{"compound": "RuIrCu3Al5", "space_group": "Cm", "method": "HSE03", "density of states within about 0.4 eV of the Fermi level [states/eV per atom]": 0.274, "energy of mixing from Ir2Cu3Al5 and Ru2Cu3Al5 in the C2/m structure [meV/atom]": 3.989}
{"compound": "ScGe", "space_group": "Pnma", "method": "DFT-r2SCAN", "density of states within about 0.4 eV of the Fermi level [states/eV per atom]": 0.454}